TaNbCN in P3m1, #156 (+2.4% uniaxial strain along [0001], other dimensions held) was studied in SCAN, where its DOS within ~0.2 eV of EF equals 0.518 states/eV per atom and its mean magnitude of the group velocity on the Fermi surface equals 3.778 10⁵ m/s.